Simulation summary

- monoclinic Rb<sub>2</sub>WO<sub>4</sub> (No. 12), Sr on the Rb site, site 4i at 0.34 0 0.26, in the growth that favours it most: r²SCAN with HSE06 band edges defect formation enthalpy with the Fermi energy at midgap -0.78 eV
- orthorhombic Cd<sub>4</sub>OS<sub>3</sub> (No. 31), vanadium on the Cd site, site 2a at 0 0.82 0.45, in the growth that favours it most: r²SCAN with HSE06 band edges (remark: further charges may be stable) defect formation enthalpy with the Fermi energy at midgap 1.39 eV
- monoclinic Hg<sub>2</sub>Ge<sub>2</sub>AsP<sub>3</sub> (No. 5), C on the P site, site 2b at 0 0.27 0.5, in the growth that favours it most: r²SCAN with HSE06 band edges defect formation enthalpy with the Fermi energy at midgap 2.65 eV
- monoclinic Ba<sub>2</sub>Sc<sub>2</sub>(B<sub>2</sub>O<sub>5</sub>)(BO<sub>3</sub>)<sub>2</sub> (No. 15), vacant B site, site 8f at 0.05 0.33 0.91, in the growth that favours it most: r²SCAN with HSE06 band edges defect formation enthalpy with the Fermi energy at midgap 2.80 eV
- tetragonal Hf<sub>2</sub>RuPdBi<sub>2</sub> (No. 122), H interstitial defect, in the growth that favours it most: r²SCAN with HSE06 band edges defect formation enthalpy with the Fermi energy at midgap 1.01 eV
- LiSi2N3 (Cmc21), Pr on Li's site, in the growth that favours it most: r²SCAN with HSE06 band edges defect formation enthalpy with the Fermi energy at midgap 3.58 eV
- monoclinic MgBe<sub>2</sub>S<sub>3</sub> (No. 9), Ho on the Mg site, in the growth that favours it most: r²SCAN with HSE06 band edges (remark: further charges may be stable) defect formation enthalpy with the Fermi energy at midgap 1.08 eV
- monoclinic GaAl<sub>2</sub>N<sub>3</sub> (No. 9), Mg on the Al site, site 4a at 0 0.25 0.5, in the growth that favours it most: r²SCAN with HSE06 band edges (remark: further charges may be stable) defect formation enthalpy with the Fermi energy at midgap 0.98 eV
- triclinic Bi<sub>3</sub>In<sub>4</sub>S<sub>10</sub> (No. 2), H interstitial defect, in the growth that favours it most: r²SCAN with HSE06 band edges defect formation enthalpy with the Fermi energy at midgap 0.90 eV
- 3R-WSe2 (R3m), As on Se's site, site 3a at 0 0 0.25, in the growth that favours it most: r²SCAN+rVV10 with HSE06 band edges defect formation enthalpy with the Fermi energy at midgap 0.20 eV
- rhombohedral CaGe(BO<sub>3</sub>)<sub>2</sub> (No. 148), Er on the Ca site, in the growth that favours it most: r²SCAN with HSE06 band edges defect formation enthalpy with the Fermi energy at midgap 0.26 eV
- monoclinic Zn<sub>3</sub>O(SO<sub>4</sub>)<sub>2</sub> (No. 11), Cu interstitial defect, in the growth that favours it most: r²SCAN with HSE06 band edges defect formation enthalpy with the Fermi energy at midgap 1.44 eV